Calculated properties

MoSeTe, atomically thin sheet | MS2 (remark: doubtful) | electronic DOS in a window of about ±0.2 eV centered on the Fermi energy: 0.148 states/eV per atom
FeCo2CSn (P4/mmm, #123), shear strain of +3.38% between the [001] and [110] directions | revTPSS | electronic DOS in a window of about ±0.2 eV centered on the Fermi energy: 0.477 states/eV per atom | degree of spin polarisation around EF: 11.39 % | largest on-site spin moment: 1.499 Bohr magnetons
zirconium monosilicide (ZrSi) (P63/mmc, #194) | DFT (PBE) (remark: doubtful: the k-mesh, or the interpolation on it, may be too coarse) | electronic DOS in a window of about ±0.2 eV centered on the Fermi energy: 0.365 states/eV per atom | mean magnitude of the group velocity on the Fermi surface: 4.053 10⁵ m/s
TiPt2PdSi4 (Pm, #6), under biaxial strain of -4.5% in the (001) plane | AM05 | electronic DOS in a window of about ±0.2 eV centered on the Fermi energy: 0.571 states/eV per atom
PbCdSSe (P4/mmm, #123) | LAK | electronic DOS in a window of about ±0.2 eV centered on the Fermi energy: 0.086 states/eV per atom
Cd3Zn5 (Pmm2, #25), 12 GPa | DFT (PBEsol) | electronic DOS in a window of about ±0.2 eV centered on the Fermi energy: 0.224 states/eV per atom
In2CoNiBi2 (R3m), +2.25% uniaxial strain along [0001], other dimensions held | DFT (PBE) | electronic DOS in a window of about ±0.2 eV centered on the Fermi energy: 0.806 states/eV per atom
RuCo5 (P2/m, #10), [010] axis strained uniaxially by +1% | r2SCAN meta-GGA | electronic DOS in a window of about ±0.2 eV centered on the Fermi energy: 0.733 states/eV per atom | degree of spin polarisation around EF: -38.51 % | largest on-site spin moment: 1.969 Bohr magnetons
rock-salt ZrN (Fm-3m) | PW91 | electronic DOS in a window of about ±0.2 eV centered on the Fermi energy: 0.337 states/eV per atom | mean magnitude of the group velocity on the Fermi surface: 10.10 10⁵ m/s
BaNi2As2 (C2/m, #12), under biaxial strain of +1.2% in the (001) plane | DFT (PBE) | electronic DOS in a window of about ±0.2 eV centered on the Fermi energy: 0.724 states/eV per atom
LiInSn (P63/mmc, #194) | PBE+rVV10L (remark: doubtful) | electronic DOS in a window of about ±0.2 eV centered on the Fermi energy: 0.329 states/eV per atom
TiNbSi2 (Immm, #71) | DFT (PBE) | electronic DOS in a window of about ±0.2 eV centered on the Fermi energy: 0.484 states/eV per atom | mean magnitude of the group velocity on the Fermi surface: 5.264 10⁵ m/s
IrCu2 (I4/mmm), -1.5% biaxial strain in the (110) plane, other dimensions held | DFT (PBEsol) | electronic DOS in a window of about ±0.2 eV centered on the Fermi energy: 0.876 states/eV per atom | mean magnitude of the group velocity on the Fermi surface: 3.803 10⁵ m/s | strain energy per atom: 10.81 meV per atom
HfTaNbN3 (Imm2, #44), 16 GPa | r2SCAN+rVV10 | electronic DOS in a window of about ±0.2 eV centered on the Fermi energy: 0.313 states/eV per atom
TaMoS2Se2, atomically thin sheet | DFT (PBEsol) | electronic DOS in a window of about ±0.2 eV centered on the Fermi energy: 0.497 states/eV per atom
PdNi3Ge2Si2 (Pm, #6), [001] axis strained uniaxially by +1% | DFT (PBEsol) | electronic DOS in a window of about ±0.2 eV centered on the Fermi energy: 0.309 states/eV per atom | strain energy per atom: 0.509 meV per atom | uniaxial stress σ (positive in tension): 0.921 GPa
niobium-tin (Nb3Sn) (Pm-3m, #221), shear strain of +2.4% between the [001] and [110] directions | DFT-LDA | electronic DOS in a window of about ±0.2 eV centered on the Fermi energy: 0.993 states/eV per atom
TiMo2Se6, atomically thin sheet, constrained to the TiMo2S6 lattice | DFT (PBEsol) | electronic DOS in a window of about ±0.2 eV centered on the Fermi energy: 0.379 states/eV per atom
MnAuNiIn (F-43m) | revPBE | electronic DOS in a window of about ±0.2 eV centered on the Fermi energy: 0.557 states/eV per atom | mean magnitude of the group velocity on the Fermi surface: 5.930 10⁵ m/s | degree of spin polarisation around EF: -29.18 % | largest on-site spin moment: 3.738 Bohr magnetons
Hf2Ti2CrC5 (R-3m) | DFT (PBE) (remark: doubtful) | electronic DOS in a window of about ±0.2 eV centered on the Fermi energy: 0.257 states/eV per atom
ZrPtNi2Si4 (Pm), +1.5% shear strain between [010] and [001] | optB88-vdW | electronic DOS in a window of about ±0.2 eV centered on the Fermi energy: 0.394 states/eV per atom
GeSnC2 (R3m) | MS2 | electronic DOS in a window of about ±0.2 eV centered on the Fermi energy: 0.047 states/eV per atom
CuCdZn2O4 (Pm, #6) | DFT (PBEsol) | electronic DOS in a window of about ±0.2 eV centered on the Fermi energy: 0.403 states/eV per atom | degree of spin polarisation around EF: -58.36 % | largest on-site spin moment: 0.500 Bohr magnetons
Be2Cu (Fd-3m) | optB88-vdW | electronic DOS in a window of about ±0.2 eV centered on the Fermi energy: 0.157 states/eV per atom
BaFeO3 (Pm-3m, #221), constrained to the SrFeO3 lattice | DFT (PBE) | electronic DOS in a window of about ±0.2 eV centered on the Fermi energy: 0.214 states/eV per atom | degree of spin polarisation around EF: -20.66 % | largest on-site spin moment: 2.820 Bohr magnetons
Ca2RuNbO6 (I4/m) | r2SCAN meta-GGA | electronic DOS in a window of about ±0.2 eV centered on the Fermi energy: 0.298 states/eV per atom | degree of spin polarisation around EF: -99.78 % | largest on-site spin moment: 0.827 Bohr magnetons
B2 LiAg | PBEsol+U | electronic DOS in a window of about ±0.2 eV centered on the Fermi energy: 0.300 states/eV per atom
RuCoNiGe6 (P3m1) | DFT (PBEsol) | electronic DOS in a window of about ±0.2 eV centered on the Fermi energy: 0.497 states/eV per atom
Li2Al (Cmcm, #63) | DFT-LDA | electronic DOS in a window of about ±0.2 eV centered on the Fermi energy: 0.260 states/eV per atom
cupric oxide (CuO) (Cmce, #64), biaxially strained by +2.4% in the (001) plane, cell otherwise fixed | r2SCAN+rVV10 | electronic DOS in a window of about ±0.2 eV centered on the Fermi energy: 0.664 states/eV per atom
PbSi4C2Ge3 (R3m, #160), under biaxial strain of +1.2% in the (0001) plane | GFN1-xTB (tight binding) | electronic DOS in a window of about ±0.2 eV centered on the Fermi energy: 0.213 states/eV per atom
CaAl2Si2 (P-3m1) | DFT (PBEsol) | electronic DOS in a window of about ±0.2 eV centered on the Fermi energy: 0.147 states/eV per atom | direction-averaged Drude plasma frequency: 2.396 eV | Drude ħω_p (c-axis component): 1.863 eV | ⟨ρλ⟩ (orientational average): 48.98 10⁻¹⁶ Ω m² | ρ0λ within the basal plane: 43.21 10⁻¹⁶ Ω m² | ρ × λ parallel to the c axis: 66.85 10⁻¹⁶ Ω m²